We ran r2SCAN ΔSCF on an O atom (neighbours In at 2.03 Å (which has 6 O), In at 2.06 Å (5 O), In at 2.16 Å (6 O)) in amorphous In-Ga-Zn-O (In:Ga:Zn = 2:1:1) (sample 4, generated by quenching, no defect introduced) (remark: not checked against measurements; a learned potential made the glass) and found that its core-level O 1s binding-energy shift (relative to its element's mean in the defect-free film) is -0.42 eV.
When the reaction TaCp(CO)4(g) + 4 SiH3Cl(g) → TaSi2(s) + 2 SiH2Cl2(g) + 5/2 C2H4(g) + 4 CO(g) + 3/2 H2(g) is calculated with ωB97M(2) with measured sublimation enthalpies and rev-vdW-DF2's formation energy of the solid (remark: the same calculation in ωB97M-V missed its lab check), the reaction enthalpy at 298 K is 1.02 eV.
When the reaction W(CH3)2* → W(CH2)(CH3)* + H* on W(110) is calculated with harmonic transition-state theory on rev-vdW-DF2 (remark: this method missed its lab check on barriers), the log10 of the forward rate constant in s⁻¹ (200 °C) is 10.0, the log10 of the forward rate constant in s⁻¹ (300 °C) is 10.6, the log10 of the forward rate constant in s⁻¹ (400 °C) is 11.0 and the log10 of the backward rate constant in s⁻¹ (300 °C, per site at unit coverages) is 7.7.
When ZrNiAl-type HfRuP (r2SCAN-relaxed structure) is calculated with r2SCAN + Boltzmann transport with a constant relaxation time (remark: this method missed its lab check on Hall coefficients for a constant mean free path; a component's sign depends on the scattering that is assumed; so anisotropic that a polycrystal's value can lie far from the mean), the ordinary weak-field Hall coefficient at 295 K (negative if electron-like) (field along a) is -0.206 ×10⁻¹⁰ m³/C, the ordinary weak-field Hall coefficient at 295 K (negative if electron-like) (field along c) is 18.1 ×10⁻¹⁰ m³/C and the ordinary weak-field Hall coefficient at 295 K (negative if electron-like) (averaged over directions) is 5.88 ×10⁻¹⁰ m³/C.
When the Pt-Al compound Pt3Al (No. 140) (r2SCAN-relaxed structure) is calculated with LAK + Boltzmann transport with a constant relaxation time (remark: the same calculation in r2SCAN missed its lab check on Hall coefficients for a constant mean free path; the lattice has imaginary phonons at 295 K in one or more functionals; the mean Hall coefficient's sign depends on the scattering that is assumed), the ordinary weak-field Hall coefficient at 295 K (negative if electron-like) (field along a) is 0.627 ×10⁻¹⁰ m³/C, the ordinary weak-field Hall coefficient at 295 K (negative if electron-like) (field along c) is 2.38 ×10⁻¹⁰ m³/C and the ordinary weak-field Hall coefficient at 295 K (negative if electron-like) (averaged over directions) is 1.21 ×10⁻¹⁰ m³/C.
We ran transition-state theory on optB88-vdW//r2SCAN+rVV10 on H2 adsorbed on β-Si3N4(0001) with 6.0 OH and 6.0 NH per nm², carrying the product of Mo(CO)6 → Mo(CO)5* + CO (1.50 nm² surface unit cell) (remark: not checked against measurements; the slab has a lower form) and found that its log10 of the rate constant of molecular desorption in s⁻¹ (150 °C) is 12.8, its log10 of the rate constant of molecular desorption in s⁻¹ (250 °C) is 12.9, its log10 of the rate constant of molecular desorption in s⁻¹ (350 °C) is 12.9 and its log10 of the rate constant of molecular desorption in s⁻¹ (450 °C) is 12.9.
We ran PBEsol (partly with r2SCAN force constants) + T-matrix and Boltzmann transport on a substitutional Be impurity at the Al site in B3 aluminum arsenide (defect charge -1, concentration 1e20 cm⁻³, carrier-phonon scattering not included) (remark: the same calculation in r2SCAN missed its lab check on dopants that give free carriers; the defect's scattering is probably a little low) and found that its lattice thermal conductivity at 200 K is 89.2 W/(m K), its lattice thermal conductivity at 400 K is 41.3 W/(m K) and its lattice thermal conductivity at 600 K is 25.7 W/(m K).
When a polar o-phase (Pca21) Hf0.5Zr0.5O2 (001) film with 2 layers of metal ions and vacuum on both sides (P along c, Hf and Zr ordered on alternate planes, F⁻ adsorption on the positive side and F-for-O substitution on the negative side, 1 of each per 26 Å²) is calculated with r2SCAN+rVV10 (remark: not checked against measurements; it may have no barrier to the lower form; only metastable), the mean bond length of F bound to 2 cations (at the polarization's negative face) is 2.11 Å, the mean Bader charge of F bound to 2 cations (at the polarization's negative face) is -0.75 e, the mean bond length of O bound to 2 cations (at the polarization's negative face) is 1.98 Å, the mean Bader charge of O bound to 2 cations (at the polarization's negative face) is -1.19 e, the mean bond length of O bound to 3 cations (at the polarization's negative face) is 2.13 Å and the mean Bader charge of O bound to 3 cations (at the polarization's negative face) is -1.33 e.
We ran rev-vdW-DF2//r2SCAN+rVV10 on the reaction OH* + ethanedithiol → C2H5S2* + H2O (ethanedithiol = 1,2-ethanedithiol) on amorphous HfO2 surface bearing 6.7 OH groups per nm² (1.19 nm² surface unit cell) (remark: not checked against measurements; one patch of a glass that a learned potential made; the product isn't quite the equation's) and found that its reaction energy (from the separated reactants to the adsorbed products) is -0.57 eV and its reaction energy (from the separated reactants to the separated products) is -0.18 eV.
We ran HSE06 on r2SCAN geometries on rhombohedral InGaZnO4 (R3m) with Ta substituting for 11.1% of the In (1.4×10²¹ dopants per cm³) (host crystal with unmixed Ga and Zn layers at its undoped r2SCAN lattice constants, regularly spaced neutral dopants, without spin-orbit effects) (remark: not checked against measurements) and found that its Fermi level above the conduction band edge (undoped host with as many electrons in rigid bands) is 1.896 eV and its density of states at the Fermi level (undoped host with as many electrons in rigid bands) is 3e+21 per eV per cm³.
When the reaction Al(CH3CH(CH2)CH3)2(acac)* → Al(CH3CH(CH2)CH3)2* + acac* on Al-terminated θ-CuAl2(001) (acac: acetylacetonate) is calculated with harmonic transition-state theory on RPBE//rev-vdW-DF2 (remark: DFT didn't follow the whole path), the log10 of the forward rate constant in s⁻¹ (200 °C) is 1.0, the log10 of the forward rate constant in s⁻¹ (300 °C) is 3.3, the log10 of the forward rate constant in s⁻¹ (400 °C) is 5.0 and the log10 of the reaction probability per collision from the gas (300 °C) is -18.8.
When the reaction [CoF(H2O)5]²⁺ ⇌ [CoF(OH)(H2O)4]⁺ + H⁺ in aqueous solution is calculated with ωB97M-V/C-PCM//B3LYP-D4 with no outer waters and a literature proton hydration energy (remark: the same calculation in ωB97M-V/SMD missed its lab check), the pKa at 25 °C is -10.0.